DFT results

compound; space group; case; functional; QTAIM atomic charge [e]; shortest carbon-tantalum distance [Å]
tantalum monocarbide; Fm-3m; (111) facet, C atom 0.95 Å beneath the outermost atom on one side of a stepped slab, thickness 15.5 Å, in-plane cell 6.31 Å × 6.31 Å, cell angle 60°; r2SCAN meta-GGA; -1.61; 1.977